{"formula": "cubic Ti-Ni compound Ti3Ni", "sg": "Pm-3n", "xc": "DFT-LDA", "electronic DOS in a window of about ±0.4 eV centered on the Fermi energy [states/eV per atom]": 1.349}
{"formula": "MoVS3Se", "sg": "P3m1", "case": "neutral Mo vacancy (next to 6 S), 36-atom cell", "xc": "HSE06+D3(BJ)", "electronic DOS in a window of about ±0.4 eV centered on the Fermi energy [states/eV per atom]": 0.062, "spin polarization P close to the Fermi level [%]": 31.29, "total magnetic moment per cell [μ_B]": 6, "largest atomic spin magnetic moment [μ_B]": 1.123}